Simulation summary

At the GGA-PBEsol level, the (001) surface of NaRuPb2O6 (P21/c) (12.1 Å film) shows a surface energy γ of 0.64 J/m^2.